1. Al<sub>2</sub>F<sub>2</sub>O<sub>8</sub>P<sub>2</sub>Sr (P2<sub>1</sub>2<sub>1</sub>2<sub>1</sub>): r²SCAN hole effective mass along the a axis 5.2 m_e, hole effective mass along [001] 12 m_e, hole effective mass along [010] 26 m_e
2. C14H12Cl2OS (P1): r²SCAN+rVV10 effective hole mass 26° away from the [1−10] direction 10 m_e, m<sub>h</sub>* (14° from b) 14 m_e, hole effective mass at 12° from the normal to the ab plane 29 m_e
3. CuEuGdO<sub>4</sub> (I4mm): r²SCAN hole eff. mass (ab plane) 0.52 m_e
4. Ca2AuN (R3m): r²SCAN hole eff. mass (ab plane) 3.0 m_e, hole effective mass along [001] 5.1 m_e
5. NaCrSnSe4 (Pm): r²SCAN+rVV10 hole effective mass along [010] 0.32 m_e, m* of holes at 2° from the a-axis 2.7 m_e, hole effective mass at 2° from the normal to the ab plane 14 m_e
6. Ca2GaIrO6 (P21/c): r²SCAN hole effective mass at 17° from the normal to the bc plane 7.2 m_e, hole effective mass at 17 degrees from the crystallographic c direction 13 m_e, hole effective mass along [010] 19 m_e
7. C<sub>12</sub>H<sub>15</sub>N<sub>3</sub>S (P-1): r²SCAN+rVV10 m<sub>h</sub>* (5° from b) 7.6 m_e, hole effective mass at 18° from the normal to the ab plane 8.3 m_e, m* of holes at 20° from the a-axis 33 m_e
8. SrCa2IrO6 (P21/c): r²SCAN hole effective mass at 7 degrees from the crystallographic c direction 4.3 m_e, hole effective mass along [010] 5.6 m_e, hole effective mass at 7° from the normal to the bc plane 12 m_e
9. C<sub>5</sub>H<sub>9</sub>N<sub>9</sub>O<sub>2</sub>S (P-1): r²SCAN+rVV10 hole effective mass along the a axis 2.0 m_e, hole effective mass at 7 degrees from the crystallographic c direction 15 m_e
10. Cs3TiCl6 (C2/c): r²SCAN+U+rVV10 hole effective mass along [001] 19 m_e, hole effective mass along [010] 40 m_e
11. CsI<sub>4</sub>KNa<sub>2</sub> (P2/m): r²SCAN+rVV10 effective mass of holes in the [101] direction 1.5 m_e, hole effective mass along [010] 3.1 m_e, effective hole mass 3° away from the [10−1] direction 4.2 m_e
12. Pb<sub>5</sub>RaS<sub>6</sub> (C2/m): r²SCAN+rVV10 effective hole mass 8° away from the [101] direction 0.40 m_e, effective hole mass 9° away from the [10−1] direction 0.44 m_e, hole effective mass along [010] 0.55 m_e
13. Li₃PrPm₂Te₆ (C2/m): r²SCAN+rVV10 out-of-plane hole effective mass (⊥ ab) 0.23 m_e, hole effective mass along [010] 1.3 m_e, hole effective mass along the a axis 1.3 m_e
14. Ag<sub>3</sub>As<sub>2</sub>FrRb<sub>2</sub> (R-3m): r²SCAN+rVV10 hole eff. mass (ab plane) 0.99 m_e, hole effective mass along [001] 0.85 m_e
15. Al<sub>13</sub>In<sub>3</sub>S<sub>21</sub> (Cm): r²SCAN hole effective mass along [001] 1.9 m_e, m<sub>h</sub>* normal to the bc plane 13 m_e, hole effective mass along [010] 15 m_e
16. C<sub>17</sub>H<sub>14</sub>BFN<sub>2</sub>O<sub>2</sub> (P2<sub>1</sub>): r²SCAN+rVV10 hole effective mass along [010] 1.7 m_e
17. CoO<sub>2</sub> (Pnma): r²SCAN+U hole effective mass along the a axis 1.3 m_e, hole effective mass along [010] 2.2 m_e, hole effective mass along [001] 4.5 m_e
18. Cl<sub>5</sub>K<sub>3</sub>Pd (P4/mbm): r²SCAN+rVV10 hole eff. mass (ab plane) 3.9 m_e, hole effective mass along [001] 2.5 m_e
19. Mo<sub>4</sub>O<sub>11</sub>Sm<sub>4</sub> (Pbam): r²SCAN+U hole effective mass along [001] 18 m_e, hole effective mass along [010] 30 m_e
20. Br<sub>4</sub>O<sub>3</sub>Rb<sub>10</sub> (I4/mmm): r²SCAN+rVV10 hole eff. mass (ab plane) 1.1 m_e
21. Mo<sub>2</sub>RuSe<sub>4</sub> (P1): r²SCAN effective hole mass 16° away from the [011] direction 1.8 m_e, m* of holes at 3° from the a-axis 1.8 m_e, effective hole mass 16° away from the [01−1] direction 2.5 m_e
22. C<sub>13</sub>H<sub>9</sub>CoN<sub>5</sub>O<sub>5</sub> (C2/c): r²SCAN+rVV10 hole effective mass along [001] 16 m_e
23. C<sub>8</sub>H<sub>9</sub>BCuF<sub>6</sub>N<sub>4</sub> (P4/nbm): r²SCAN+rVV10 hole eff. mass (ab plane) 46 m_e, hole effective mass along [001] 0.74 m_e
24. Ag<sub>2</sub>CdSnTe<sub>4</sub> (I-42m): r²SCAN+rVV10 hole eff. mass (ab plane) 0.42 m_e, hole effective mass along [001] 0.47 m_e
25. melilite-type Ca<sub>2</sub>Ge<sub>2</sub>MgO<sub>7</sub>: r²SCAN hole eff. mass (ab plane) 14 m_e, hole effective mass along [001] 5.0 m_e
26. S<sub>5</sub>Sn<sub>2</sub>Tl<sub>2</sub> (C2/c): r²SCAN+rVV10 hole effective mass at 8 degrees from the crystallographic c direction 0.50 m_e, hole effective mass along [010] 1.4 m_e, hole effective mass at 8° from the normal to the bc plane 4.4 m_e
27. Al<sub>2</sub>Ca<sub>2</sub>FeO<sub>13</sub>Si<sub>3</sub> (P2<sub>1</sub>/m): r²SCAN+U m* of holes at 10° from the a-axis 23 m_e, hole effective mass at 10° from the normal to the ab plane 34 m_e
28. K4Y3NpS8 (R-3m): r²SCAN+rVV10 hole eff. mass (ab plane) 1.5 m_e, hole effective mass along [001] 33 m_e
29. Cs<sub>2</sub>PbS<sub>4</sub>Zn<sub>2</sub> (C2/m): r²SCAN+rVV10 hole effective mass along [010] 0.77 m_e, effective hole mass 12° away from the [10−1] direction 1.5 m_e, effective hole mass 26° away from the [101] direction 2.8 m_e
30. AsPSnZn (R3m): r²SCAN hole eff. mass (ab plane) 0.26 m_e, hole effective mass along [001] 1.1 m_e
31. C<sub>2</sub>K<sub>2</sub>O<sub>6</sub>Pt (C2/m): r²SCAN hole effective mass along [010] 1.1 m_e
32. Cs<sub>2</sub>DyErSe<sub>4</sub> (P-3m1): r²SCAN+rVV10 hole eff. mass (ab plane) 0.60 m_e